Simulation summary

TaRbF$_6$ in Fm-3m (+2% axial strain in the [001] direction) was studied in r2SCAN, where its static dielectric constant equals 4.
Zn4SiGe3N8 in P1 was studied in r2SCAN, where its static dielectric constant equals 10.
LiNa$_2$N$_9$ in C2/m was studied in r2SCAN, where its static dielectric constant equals 7.
YNaO$_2$ in P6$_3$/mmc (+1% axial strain in the [11-20] direction) was studied in r2SCAN, where its static dielectric constant equals 14.